First-principles data

When aqueous C4H6O5 (singlet, protonated at alcohol O and carboxyl O ×2; ligand, in any protonation state: L-malate) is calculated with B3LYP-D4/C-PCM with no outer waters, the O-H bond length of the most positive H is 0.977 Å and the zero-point energy is 286.2 kJ/mol.
When H segregated at the Σ3 (111)[1-10] symmetric tilt grain boundary in fcc Ir (solute coverage of one atom per 0.77 nm²) is calculated with DFT (PBEsol) (remark: the same calculation in r2SCAN missed its lab check), the segregation energy from an interstitial site in bulk Ir (negative if bound) (most stable site) is 0.00 eV.
We ran PBE0-D3(BJ) on a saddle from the learned potential OrbMol-v2 on the gas-phase ligand exchange Rh(CH2CHCH2)3 + Al(C2H5)3 → Rh(CH2CHCH2)2(C2H5) + Al(CH2CHCH2)(C2H5)2 (remark: not checked against measurements; DFT didn't confirm this saddle) and found that its transition-state electronic energy relative to the separated reactants (singlet path, step 2 of 2) is 29.7 kJ/mol.
We ran r²SCAN ΔSCF on r²SCAN+rVV10 geometries on a C atom (in C4H10AlO; bonded to 3 H and C; one of 2 alike) of reacted AlMe2(OiPr) (split into C4H10AlO (on Al and Ru) and CH3 (on Ru)) on clean RuAl(110) slab (adsorption density 1.00 nm⁻²) (remark: its lab check passed, but had no case like this; other products may be lower) and found that its core-level C 1s binding energy (from the Fermi level, calibrated to one measured line) is 284.69 eV.